Calculations on SiH3 adsorbed on the Co/Si-terminated (100) surface of CoSi precovered with 3.2 Me-amd per nm² (1.56 nm² cell, Me-amd: N,N'-dimethylacetamidinate) with rev-vdW-DF2 (remark: the layer has a lower arrangement that the search missed) yield a shortest interfacial Si–Co bond, adsorbate Si to surface Co of 2.28 Å and a largest Si-H bond length inside the adsorbate of 1.52 Å.